First-principles data

Formula & Symmetry & experimental value & Method & Remark & Result \\
\hline
CoRh5 & #164 & - & PET-OMat-S (machine-learned potential) & - & second-order elastic constant C44 116.5 GPa; isotropic Poisson ratio (VRH) 0.245; polycrystalline longitudinal elastic wave velocity vl 5.817 km s⁻¹; transverse sound velocity vt of the polycrystalline aggregate 3.382 km s⁻¹; Debye temperature (elastic) 467.7 K \\
ZrScSi & #129 & - & MACE-MPA-0 (machine-learned potential) & - & second-order elastic constant C44 49.07 GPa; isotropic Poisson ratio (VRH) 0.280; polycrystalline longitudinal elastic wave velocity vl 5.840 km s⁻¹; transverse sound velocity vt of the polycrystalline aggregate 3.227 km s⁻¹; Debye temperature (elastic) 395.1 K \\
NbNO & #109 & - & SevenNet-l3i5 (machine-learned potential) & - & second-order elastic constant C44 15.77 GPa; isotropic Poisson ratio (VRH) 0.398; polycrystalline longitudinal elastic wave velocity vl 6.867 km s⁻¹; transverse sound velocity vt of the polycrystalline aggregate 2.824 km s⁻¹; Debye temperature (elastic) 398.2 K \\
RuY6Sb2 & #189 & - & PET-MAD-S 1.6 (machine-learned potential) & - & second-order elastic constant C44 43.13 GPa; isotropic Poisson ratio (VRH) 0.263; polycrystalline longitudinal elastic wave velocity vl 4.160 km s⁻¹; transverse sound velocity vt of the polycrystalline aggregate 2.359 km s⁻¹; Debye temperature (elastic) 259.3 K \\
Sn3Y4La2O2 & #139 & - & MACE-MPA-0 (machine-learned potential) & - & second-order elastic constant C44 30.09 GPa; isotropic Poisson ratio (VRH) 0.254; polycrystalline longitudinal elastic wave velocity vl 4.208 km s⁻¹; transverse sound velocity vt of the polycrystalline aggregate 2.417 km s⁻¹; Debye temperature (elastic) 270.2 K \\
Sn2Ni4Sm & #140 & - & MACE-MPA-0 (machine-learned potential) & - & second-order elastic constant C44 49.12 GPa; isotropic Poisson ratio (VRH) 0.382; polycrystalline longitudinal elastic wave velocity vl 4.189 km s⁻¹; transverse sound velocity vt of the polycrystalline aggregate 1.829 km s⁻¹; Debye temperature (elastic) 240.6 K \\
AlFeMn & #107 & - & PET-OMat-S (machine-learned potential) & - & second-order elastic constant C44 162.6 GPa; isotropic Poisson ratio (VRH) 0.225; polycrystalline longitudinal elastic wave velocity vl 6.620 km s⁻¹; transverse sound velocity vt of the polycrystalline aggregate 3.943 km s⁻¹; Debye temperature (elastic) 574.0 K \\
chalcopyrite SnZnAs2 & #122 & transverse speed of sound 2.49 km/s, Debye temperature 266.4 K (calorimetric, extrapolated to 0 K, heat capacity) & DFT (PBEsol) & - & second-order elastic constant C44 42.14 GPa; isotropic Poisson ratio (VRH) 0.277; polycrystalline longitudinal elastic wave velocity vl 4.333 km s⁻¹; transverse sound velocity vt of the polycrystalline aggregate 2.405 km s⁻¹; Debye temperature (elastic) 272.5 K \\
Pb4SSe2Te & P4/mmm & - & SevenNet-0 (machine-learned potential) & - & second-order elastic constant C44 9.87 GPa; isotropic Poisson ratio (VRH) 0.308; polycrystalline longitudinal elastic wave velocity vl 2.903 km s⁻¹; transverse sound velocity vt of the polycrystalline aggregate 1.529 km s⁻¹; Debye temperature (elastic) 162.4 K \\
CuAu3Li16 & I4/m & - & MACE-MPA-0 (machine-learned potential) & - & second-order elastic constant C44 20.87 GPa; maximum zone-centre vibrational frequency of the computational cell 372.6 cm^-1; alloy formation enthalpy from the I4/m parent compounds AuLi4 and CuLi4 0.117 meV/atom; isotropic Poisson ratio (VRH) 0.321; polycrystalline longitudinal elastic wave velocity vl 3.233 km s⁻¹; transverse sound velocity vt of the polycrystalline aggregate 1.660 km s⁻¹ \\
ordered Cd0.8Zn0.2S & #160 & - & Stillinger-Weber (force field) & - & second-order elastic constant C44 36.78 GPa; isotropic Poisson ratio (VRH) 0.251; polycrystalline longitudinal elastic wave velocity vl 5.103 km s⁻¹; transverse sound velocity vt of the polycrystalline aggregate 2.942 km s⁻¹; Debye temperature (elastic) 338.6 K \\
Al11Cu5 & #99 & - & PET-MAD-S 1.6 (machine-learned potential) & - & second-order elastic constant C44 42.13 GPa; isotropic Poisson ratio (VRH) 0.293 \\
Ga4Rh2IrSr & #166 & - & PET-MAD-S 1.6 (machine-learned potential) & - & second-order elastic constant C44 47.77 GPa; isotropic Poisson ratio (VRH) 0.294; polycrystalline longitudinal elastic wave velocity vl 4.291 km s⁻¹; transverse sound velocity vt of the polycrystalline aggregate 2.318 km s⁻¹; Debye temperature (elastic) 295.3 K \\
CrMgCs2H6 & #164 & - & SevenNet-l3i5 (machine-learned potential) & - & second-order elastic constant C44 6.58 GPa; isotropic Poisson ratio (VRH) 0.228; polycrystalline longitudinal elastic wave velocity vl 2.811 km s⁻¹; transverse sound velocity vt of the polycrystalline aggregate 1.669 km s⁻¹; Debye temperature (elastic) 210.2 K \\
Fe7Co & P-6m2 & - & EAM (force field) & - & second-order elastic constant C44 32.01 GPa; isotropic Poisson ratio (VRH) 0.388; polycrystalline longitudinal elastic wave velocity vl 4.364 km s⁻¹; transverse sound velocity vt of the polycrystalline aggregate 1.869 km s⁻¹; Debye temperature (elastic) 276.7 K \\
ZnAuTi4 & #123 & - & PET-OMat-S (machine-learned potential) & - & second-order elastic constant C44 88.79 GPa; isotropic Poisson ratio (VRH) 0.298; polycrystalline longitudinal elastic wave velocity vl 4.968 km s⁻¹; transverse sound velocity vt of the polycrystalline aggregate 2.664 km s⁻¹; Debye temperature (elastic) 346.2 K \\
Co3Fe2Ge & #164 & - & PET-OMat-S (machine-learned potential) & - & second-order elastic constant C44 63.01 GPa; isotropic Poisson ratio (VRH) 0.312; polycrystalline longitudinal elastic wave velocity vl 5.567 km s⁻¹; transverse sound velocity vt of the polycrystalline aggregate 2.908 km s⁻¹; Debye temperature (elastic) 426.9 K \\
FeRh5Pt4 & P4/mmm & - & PET-OMat-S (machine-learned potential) & not the ground state & second-order elastic constant C44 120.0 GPa; isotropic Poisson ratio (VRH) 0.290; polycrystalline longitudinal elastic wave velocity vl 4.542 km s⁻¹; transverse sound velocity vt of the polycrystalline aggregate 2.472 km s⁻¹; Debye temperature (elastic) 337.1 K \\
Al2Ti7HfN6 & #156 & - & MACE-MPA-0 (machine-learned potential) & - & second-order elastic constant C44 148.6 GPa; isotropic Poisson ratio (VRH) 0.232 \\
Ga2Ni2ScLa & #164 & - & PET-OMat-S (machine-learned potential) & - & second-order elastic constant C44 18.26 GPa; isotropic Poisson ratio (VRH) 0.364 \\
AgPd2Hf & #123 & - & PET-OMat-S (machine-learned potential) & - & second-order elastic constant C44 54.90 GPa; isotropic Poisson ratio (VRH) 0.367 \\
ordered Rb2S0.5Se0.5 & #166 & - & PET-MAD-S 1.6 (machine-learned potential) & - & second-order elastic constant C44 8.19 GPa; isotropic Poisson ratio (VRH) 0.305; polycrystalline longitudinal elastic wave velocity vl 2.899 km s⁻¹; transverse sound velocity vt of the polycrystalline aggregate 1.537 km s⁻¹; Debye temperature (elastic) 148.3 K \\
NiLuLiGe & #216 & - & DFT (PBEsol) & - & second-order elastic constant C44 69.44 GPa; isotropic Poisson ratio (VRH) 0.258; polycrystalline longitudinal elastic wave velocity vl 4.553 km s⁻¹; transverse sound velocity vt of the polycrystalline aggregate 2.600 km s⁻¹; Debye temperature (elastic) 353.2 K \\
BiGaTe2 & #166 & - & PET-MAD-S 1.6 (machine-learned potential) & - & second-order elastic constant C44 38.28 GPa; isotropic Poisson ratio (VRH) 0.247; polycrystalline longitudinal elastic wave velocity vl 2.893 km s⁻¹; transverse sound velocity vt of the polycrystalline aggregate 1.677 km s⁻¹; Debye temperature (elastic) 176.5 K \\